DFT results

With SevenNet-0 (machine-learned potential), we obtain for SrCdS2O8 [R-3] a cell volume per atom of 13 Å³/atom. Calculations on Li2HgBr4 [I-42m] (at 1.5 GPa) with PET-OMAD-S+D3(BJ) (machine-learned potential) yield a cell volume per atom of 24 Å³/atom. With AM05, we obtain for LiFeBr₄ [I4̄] a cell volume per atom of 37 Å³/atom. With DFT-HSE06, we obtain for ZnPbSb₂ [I4̄2d] a cell volume per atom of 33 Å³/atom.